{"formula": "thermal atomic layer deposition of Rh on Rh(211) using [RhCl(CO)2]2 and HCOOH", "case": "doses: 10 Pa for 2 s then 100 Pa for 10 s, with 5 s purges", "xc": "a mean-field microkinetic model on optB88-vdW//rev-vdW-DF2 (worse than guessing on published processes)", "remark": "this model missed its lab check; every site acts as a step edge in the model; the model has no sink for the precursor's carbon, so any that stays limits growth; unlimited, CVD-like growth from an endless supply of gas", "net per-cycle Rh growth at 300 °C [atoms/nm²]": 78, "net per-cycle Rh growth at 400 °C [atoms/nm²]": 2100}
{"formula": "Al3Zr", "sg": "I4/mmm, tetragonal", "case": "tetragonal D0₂₃ phase, Pearson symbol tI16", "xc": "DFT (r2SCAN)", "bulk N(EF) [states/(eV atom)]": 0.238}
{"formula": "all-amorphous HfO2-on-InGaZn4O7 stack", "case": "In atom (bonded to 1 H at 1.80 Å and 4 O at 2.11 to 2.17 Å; bonded to the added H; 1.8 Å into the amorphous InGaZn4O7 from the interface) at an O vacancy with added 2 H (charge +2; 1.4 Å into the amorphous InGaZn4O7 from the interface) in a stack", "xc": "hybrid DFT (HSE06)", "remark": "one small model of the interface; includes a wider rearrangement of the stack; atoms move off their sites", "ground-state IAO charge of In [e]": 0.85}
{"formula": "HfO2", "sg": "Pca2_1, orthorhombic", "case": "nitrogen-nitrogen pair (N_O–N_O), charge +3, spin 1/2, on the O site with 3 Hf at a mean 2.10 Å and the O site with 4 Hf at a mean 2.18 Å, about C1 symmetry, nucleus: N with 1 N at 1.17 Å and 3 Hf at 2.24 to 2.70 Å, part of the defect and with the most spin", "xc": "hybrid DFT (HSE06)", "remark": "the electron may be partly the host's own", "p-orbital spin population in the atom's PAW sphere [electrons]": 0.305}
{"formula": "amorphous oxide of Ga and Zn in the atomic ratio 1:5", "case": "O atom (bonded to 1 Ga and 3 Zn; 3.94 Å from the defect) at interstitial H (charge -1; as a hydroxyl; nearest metals Zn at 2.5 Å, Zn at 2.5 Å, Zn at 2.8 Å, Zn at 2.9 Å and Ga at 3.0 Å)", "xc": "LAK on r²SCAN geometries", "remark": "such values missed their lab check; a learned potential made the glass; metals trap two of the electrons, and in HSE06 such forms are almost never as stable as charge +1; includes a lasting rearrangement of the glass", "¹⁷O quadrupole coupling constant (C_Q) [MHz]": 2.34}
{"formula": "regular Al-O bond near the interface of Al2O3 on Ge(001)", "case": "0.9 Å into the amorphous Al2O3 from interface 1, the upper (001) face of Ge against Al2O3, total charge 0, reaction: Al-O + HF → Al-F + H-O", "xc": "DFT (r2SCAN)", "remark": "one path at one site in one model; a route with other bond changes is lower; not checked against measurements", "Ea (forward) [eV]": 0.99}
{"formula": "Ga2O3 in the amorphous state", "case": "reaction Ga-O + NH3 → Ga-NH2 + H-O of one molecule with one Ga-O bond, for one representative 1.88 Å Ga–O bond, attacked Ga coordinated by 4 O, leaving O by 3 Ga, at 123° and 136° to the breaking bond", "xc": "rev-vdW-DF2 on r²SCAN+rVV10 geometries", "remark": "not checked against measurements; a learned potential made the glass; other bonds change too; the search is unsure in glasses with a metal", "encounter complex energy relative to the infinitely separated molecule and glass [eV]": 0.83}
{"formula": "amorphous oxide of In and Ga in the atomic ratio 1:5", "case": "O atom (bonded to 3 Ga at 1.86 to 1.89 Å), non-defective cell, melt-quench realization 7", "xc": "DFT (r2SCAN)", "remark": "such values missed their lab check; a learned potential made the glass", "¹⁷O quadrupole coupling constant (C_Q) [MHz]": 4.43, "EFG asymmetry parameter η": 0.47}
{"formula": "gaseous AgCp", "case": "name: (cyclopentadienyl)silver", "xc": "G0W0@ωB97X-D3(BJ)//ωB97X-D3(BJ)", "remark": "not checked against measurements", "negative of the energy of occupied level 1 relative to vacuum, counted from the highest, degenerate levels grouped [eV]": 7.5, "negative of the energy of occupied level 2 relative to vacuum, counted from the highest, degenerate levels grouped [eV]": 11.7, "negative of the energy of occupied level 3 relative to vacuum, counted from the highest, degenerate levels grouped [eV]": 11.8, "negative of the energy of occupied level 4 relative to vacuum, counted from the highest, degenerate levels grouped [eV]": 12.1, "negative of the energy of occupied level 5 relative to vacuum, counted from the highest, degenerate levels grouped [eV]": 12.1, "negative of the energy of occupied level 6 relative to vacuum, counted from the highest, degenerate levels grouped [eV]": 12.6}
{"formula": "amorphous SiBCN with 8 at.% H (Si28B24N54C8H10 model)", "case": "reaction Si-N + CH3OH → Si-OCH3 + H-N of one molecule with one Si-N bond, single site chosen for a low-energy TS and product: bond length 1.84 Å, Si under attack bound to 4 N, departing N bound to 3 Si with angles of 108° and 129° to that bond", "xc": "rev-vdW-DF2 on r²SCAN+rVV10 geometries", "remark": "the same calculation in r2SCAN+rVV10 missed its lab check on reaction energies; the glass is a bond-switching model; this glass's gap and easiest reactions may be those of defects", "ΔEr with respect to the isolated gas molecule and the empty glass host (exothermic if < 0) [eV]": -1.91}
{"formula": "alpha-quartz SiO2", "sg": "P3_221, trigonal", "case": "aluminum-sulfur pair (Al_Si–S_O), charge +2, spin 1/2, about C1 symmetry, nucleus: Al with 4 O at 1.66 to 1.92 Å and 1 Si at 2.62 Å, part of the defect, 3.57 Å from the atom with the most spin", "xc": "r²SCAN on HSE06 geometries", "remark": "the isotropic part lacks core polarization", "²⁷Al isotropic hyperfine coupling constant [MHz]": -1.54, "b(²⁷Al) = (A∥ − A_iso)/2 [MHz]": 0.50}
{"formula": "hexagonal La2O3(0001) with no adsorbates", "case": "etch step COF2(g) → COF (on 1 La and 1 O) + F (on 3 La), with the surface's La-O formed (COF2 breaking its C-F bond), 1.20 nm² surface cell", "xc": "r²SCAN+rVV10", "remark": "not checked against measurements; the adsorbed state is a chemically bound adduct; the path starts from an adduct", "reactant adsorption energy (negative if bound) [eV]": -2.02}
{"formula": "bare monoclinic ZrO2(-111)", "case": "Mg atom (bonded to 3 C, and to 3 O of the surface) of intact adsorbed MgCp2, coverage 0.75 per nm²", "xc": "HSE06 ΔSCF on r²SCAN+rVV10 geometries", "remark": "its lab check passed, but had no case like this; partly dissociated, with a bond stretched by over 18%; its calibration, in a metal, may not carry over", "Mg 2p3/2 BE (vs. E_vac of the adsorbate-free surface, one-point calibration to experiment) [eV]": 55.31}
{"formula": "outward diffusion of H at the Al-terminated γ-TiAl(110) surface", "case": "indices of the four-atom cell, the most weakly bound atom of an adsorbed layer of 10.2 H atoms/nm² (7 per cell), with the others left on the surface, from its most stable site up to 2.15 Å deep to that on the surface, no tunneling", "xc": "r²SCAN+rVV10 + harmonic transition-state theory on rescaled rev-vdW-DF2 geometries and vibrations", "remark": "not checked against measurements; the slab may have a lower magnetic state; rough, as the saddle is mainly a motion of other atoms", "log₁₀ rate constant (s⁻¹) at 200 °C": 4.0, "log₁₀ rate constant (s⁻¹) at 300 °C": 5.5, "log₁₀ rate constant (s⁻¹) at 400 °C": 6.6}
{"formula": "amorphous oxide of Ga and Zn in the atomic ratio 1:2", "case": "Zn atom (bonded to 4 O at 1.92 to 2.02 Å), non-defective cell, melt-quench realization 7", "xc": "HSE06 on r²SCAN geometries", "remark": "such values missed their lab check; a learned potential made the glass", "⁶⁷Zn NMR quadrupolar coupling parameter C_Q [MHz]": 23.1}
{"formula": "B-Nb2O5", "case": "rhenium-for-niobium substitution, under the most favourable growth conditions for the dopant, Δμ_Re = -0.71 eV and Δμ_Nb = -4.83 eV relative to the elemental phases", "xc": "r²SCAN with HSE06 band edges", "remark": "not converged with the cell's size; not checked against measurements", "defect formation energy of the -3 charge state for EF at the valence band edge [eV]": 11.58}
{"formula": "hexafluorobutadiene adsorbed on bare MgO(100)", "case": "intact molecule, surface coverage 0.71 nm^-2", "xc": "rev-vdW-DF2//r²SCAN+rVV10", "remark": "not checked against measurements; at best metastable, as a reacted form is lower in r2SCAN+rVV10", "Ead (negative values indicate attraction to the surface) [eV]": -0.77}
{"formula": "La/W co-substituted Pca2₁ Hf0.5Zr0.5O2 (La on 12.5% of cation sites, W on 6.25% of cation sites)", "case": "zero stress, single Hf13Zr13La4W2O64 SQS, homogeneous polarization switching via Pbcm, O ions crossing the cation planes", "xc": "HSE06 on r²SCAN+rVV10 geometries", "theoretical bandgap (at the transition state) [eV]": 3.54}
{"formula": "amorphous InGaZnO4 with a low mass density of 5.24 g cm⁻³", "case": "O atom (bonded to 1 In and 2 Ga; to 1 In, 2 Ga and 1 Zn without the defect; 3.29 Å from the defect) at an O vacancy with one H 2.3 Å away (charge +1; as H on metal; the missing O was bonded to 1 In, 1 Ga and 1 Zn; the metals nearest to the vacant site are In at 2.1 Å, Zn at 2.4 Å, Ga at 3.3 Å, In at 3.5 Å and Zn at 3.7 Å)", "xc": "HSE06 on r²SCAN geometries", "remark": "such values missed their lab check; a learned potential made the glass; includes a lasting rearrangement of the glass", "¹⁷O quadrupole coupling constant (C_Q) [MHz]": 4.28}
{"formula": "TiTaN2", "sg": "I41/amd", "case": "Pd on Ti's site, an ordered alloy", "xc": "RPBE on r²SCAN geometries", "remark": "not checked against measurements", "dissolution energy of Pd with elemental bulk Pd and Ti as reference states [eV]": 4.65}
{"formula": "oxygen-modified NiSi(010) (initially bare, 14.2 adsorbed O/nm², Pnma indexing with b as the smallest lattice constant)", "case": "reaction O(g) → O(surface), 1.13 nm² surface cell", "xc": "rev-vdW-DF2//r²SCAN+rVV10", "remark": "not checked against measurements; a rebuilt layer, which a real surface needn't reach; the starting surface has a lower form", "average ΔE of reaction over the coverage range from zero to the present coverage [eV]": -6.99}
{"formula": "gaseous LaCl2", "case": "name: lanthanum dichloride", "xc": "binary-encounter-Bethe (BEB) theory on G0W0 levels//ωB97X-D3(BJ)", "remark": "not checked against measurements", "peak electron-impact total ionization cross section (TICS) [Å²]": 13.9, "electron energy at the peak of the ionisation cross section [eV]": 60}
{"formula": "ZnS", "sg": "F-43m, cubic", "case": "[100] tensile deformation with full transverse and shear relaxation", "xc": "DFT (r2SCAN)", "remark": "past the first instability in r2SCAN", "energy relative to the unstrained structure at 47.5% tensile strain [meV per atom]": 910.1, "energy relative to the unstrained structure at 50% tensile strain [meV per atom]": 992.6, "energy relative to the unstrained structure at 52.5% tensile strain [meV per atom]": 1075.1, "energy relative to the unstrained structure at 55% tensile strain [meV per atom]": 1156.3, "energy relative to the unstrained structure at 57.5% tensile strain [meV per atom]": 1234.7}
{"formula": "galena (PbS)", "case": "copper-for-lead substitution, under the most favourable growth conditions for the dopant, Δμ_Cu = -0.21 eV and Δμ_Pb = -0.97 eV relative to the elemental phases", "xc": "r²SCAN+rVV10 with HSE06 band edges + a hydrogenic model with r²SCAN's band mass", "remark": "not checked against measurements", "defect formation energy of the 0 charge state for EF at the valence band edge [eV]": 0.88}